{"compound": "the reaction Si(CH3)(OC(CH3)(CHC(CH3)(O)))* → SiOC(CH3)(CHC(CH3)(O))* + CH3* on Pt(111)", "method": "RPBE//rev-vdW-DF2", "remark": "the barrier may be too low, as DFT didn't follow the whole path", "activation energy from the adsorbed reactant [eV]": 1.60}